formula, symmetry, system, theory, remark, max. atomic spin moment ms [Bohr magnetons]
Na5MnO4, Pmn21, -, r2SCAN, -, 3.570
Cs2Rb2Cr2O5, C2/c, -, PBE+U, -, 2.800
ZrVCN, P4/mmm, on the lattice of ZrNbCN, PBEsol, doubtful, 0.534
Cs3NiF6, P-1, -, PBE+U, -, 2.330